LiPbI3 [#11]
functional: r²SCAN+rVV10
G-modulus: 5 GPa
elastic modulus: 14 GPa